Formula, Symmetry, System, Method, Result
Hf2Ti3N5, I4/mmm, +2.25% uniaxial strain along [100], PBEsol, c-axis length 21.58 angstrom; ρ 9.150 g/cc; ⟨d_NN⟩ 2.099 angstrom; smallest first-neighbour distance of titanium 2.032 angstrom; longest Ti–neighbour distance in the first coordination sphere 2.233 angstrom; mean transverse normal strain -0.556 %
Ga3InO6, Cm, -, PBE, smallest first-neighbour distance of indium 2.119 angstrom; longest In–neighbour distance in the first coordination sphere 2.216 angstrom
FePtNi6, Cmcm, -, PBE, mean atomic volume 11.7 Å^3/atom
CeMg, Pm-3m, "+2.4% uniaxial strain along [001], other dimensions held", PBE, "Fermi-surface average of v_F 0.917 10⁵ m/s; strain-induced change in total energy 3.162 meV atom⁻¹; σ (uniaxial, tension positive) 1.001 GPa"